{"formula": "BH3 on Co(0001)", "xc": "rev-vdW-DF2", "nearest-neighbour B_ads–Co_surf distance [Å]": 2.04, "nearest-neighbour H_ads–Co_surf distance [Å]": 1.77, "B–H bond distance in the adsorbate [Å]": 1.28}
{"formula": "BO adsorbed on the Al/Co termination of CoAl(110)", "xc": "rev-vdW-DF2", "nearest-neighbour B_ads–Co_surf distance [Å]": 1.89, "nearest-neighbour B_ads–Al_surf distance [Å]": 2.50, "B–O bond distance in the adsorbate [Å]": 1.27}